| compound | symmetry | case | theory | remark | result |
|---|---|---|---|---|---|
| SnZnMnSe4 | Imma | substitutional lithium impurity at the zinc site, 1 in 4 | PBEsol | - | electronic DOS in a window of about ±0.4 eV centered on the Fermi energy 0.415 states/eV per atom; spin polarization near the Fermi level 15.12 %; net magnetic moment of the simulation cell (spin only) 13.01 μB; maximum atom-resolved spin moment 3.399 μB |
| Si6C5Ge | Pm | substitutional boron impurity at the carbon site (site 3 of 5), 1 in 10 | SG4 | doubtful: it includes the strain energy of another functional's geometry | ΔE_sub 0.34 eV |
| moncheite (PtTe2) | - | - | PBEsol | - | electronic DOS in a window of about ±0.4 eV centered on the Fermi energy 0.403 states/eV per atom |
| Sn2Ta | P6222 | (0001) face, 4.9 Å film | optPBE-vdW | - | WF 4.31 eV |
| Heusler AlCo2Ta | - | (110) face, 6.2 Å film | r²SCAN | - | electronic DOS in a window of about ±0.2 eV centered on the Fermi energy 0.584 states/eV per atom; spin polarization near the Fermi level -22.25 %; maximum atom-resolved spin moment 1.073 μB |
| AlInP2 | Cm | - | r²SCAN | - | volume 23.0 Å^3/atom |
| NiNbBaAs2 | I-4m2 | substitutional antimony impurity at the arsenic site, 1 in 10 | r²SCAN | - | ΔE_sub 0.96 eV |
| SnCd2O4 | C2/m | (110) face, 12.5 Å film | HSE06 | - | conduction band minimum below the vacuum level 4.95 eV |